Calculations on LuRbF4 [Cmcm] with r2SCAN yield an electrons per atom (filled shells, Rb 4p) of 6.0, a band centre from the valence band top (filled shells, Rb 4p) of -7.28 eV, an electrons per atom (filled shells, Lu 5d) of 1.0, a band centre from the valence band top (filled shells, Lu 5d) of -2.82 eV, an electrons per atom (filled shells, Lu 4f) of 14 and a band centre from the valence band top (filled shells, Lu 4f) of -0.56 eV.